When rhombohedral perovskite BiAlO3 is calculated with r²SCAN, the average linear thermal expansion coefficient at 300 K is 7.6 ×10⁻⁶ K⁻¹, the linear thermal expansivity α averaged over the range 300–1000 K is 8.8 ×10⁻⁶ K⁻¹, the direction-averaged linear thermal expansivity at 300 K from a full quasi-harmonic calculation is 8.0 ×10⁻⁶ K⁻¹, the mean Gruneisen coefficient γ(300 K) is 1.01, the thermal pressure coefficient at 300 K is 2.9 MPa/K and the relative volume increase due to zero-point motion is 0.62 % of volume. When InAl3N4 [Cm] is calculated with r²SCAN, the average linear thermal expansion coefficient at 300 K is 3.6 ×10⁻⁶ K⁻¹, the linear thermal expansivity α averaged over the range 300–1000 K is 5.3 ×10⁻⁶ K⁻¹, the direction-averaged linear thermal expansivity at 300 K from a full quasi-harmonic calculation is 3.6 ×10⁻⁶ K⁻¹, the mean Gruneisen coefficient γ(300 K) is 0.85, the thermal pressure coefficient at 300 K is 2.0 MPa/K and the relative volume increase due to zero-point motion is 0.75 % of volume.